At the PBEsol on HSE06 geometries level, a nearest-neighbor C_Si–Vac_N pair in β-trisilicon tetranitride (charge 0, spin 1/2, on the N site with 3 Si at a mean 1.73 Å, about Cs symmetry, nucleus: Si with 4 N at 1.72 to 1.76 Å, 2.83 Å from the atom with the most spin, mean of 2 alike) shows an integrated spin magnetization in the atom's Voronoi volume of 0.019 electrons. According to r²SCAN on HSE06 geometries, a nearest-neighbor B_Si–Crᵢ pair in elemental silicon (charge 0, spin 5/2, about C3v symmetry, nucleus: Si with 4 Si at 2.34 to 2.36 Å, 4.81 Å from the atom with the most spin, mean of 3 alike) has an integrated spin magnetization in the atom's Voronoi volume of 0.017 electrons. According to HSE06, interstitial Ni in 4H-SiC (P63mc) (4H polytype, charge +1, spin 1/2, about Cs symmetry, nucleus: Si with 4 C at 1.85 to 2.00 Å and 1 Ni at 2.26 Å, 2.26 Å from the atom with the most spin) has an integrated spin magnetization in the atom's Voronoi volume of 0.018 electrons, a l = 1 component of the spin population in the atom's PAW sphere of 0.015 electrons and a d-orbital spin population in the atom's PAW sphere of 0.001 electrons. According to PBEsol on HSE06 geometries, interstitial Mo in monoclinic HfO2 (P21/c) (charge +3, spin 1/2, about C1 symmetry, nucleus: Hf with 7 O at 2.06 to 2.21 Å, 2.89 Å from the atom with the most spin) has an integrated spin magnetization in the atom's Voronoi volume of 0.060 electrons. At the r²SCAN on HSE06 geometries level, a nearest-neighbor As_Si–P_Si pair in alpha-quartz silicon dioxide (P3₂21) (charge +1, spin 1/2, about C1 symmetry, nucleus: Si with 4 O at 1.60 to 1.64 Å, 3.19 Å from the atom with the most spin) (remark: this charge is never the stable one) shows an integrated spin magnetization in the atom's Voronoi volume of 0.007 electrons. At the DD-PBE0 on HSE06 geometries level, a Vac_Si center in sinoite (disilicon dinitride oxide) (charge -1, spin 1/2, about C1 symmetry, nucleus: Si with 2 O at 1.66 to 1.81 Å and 3 N at 1.81 to 2.01 Å, part of the defect, 3.55 Å from the atom with the most spin) (remark: this charge is never the stable one) shows an integrated spin magnetization in the atom's Voronoi volume of 0.000 electrons. According to r²SCAN on HSE06 geometries, a N_Si center in zinc-blende SiGe (F-43m) (an ordered alloy, charge 0, spin 1/2, about Td symmetry, nucleus: Ge with 4 Si at 2.40 Å, 5.71 Å from the atom with the most spin, mean of 12 alike) has an integrated spin magnetization in the atom's Voronoi volume of 0.000 electrons.